Calculated properties

thorium nitride fluoride in R-3m, (0001) surface / r²SCAN+rVV10 / surface energy 0.16 J/m2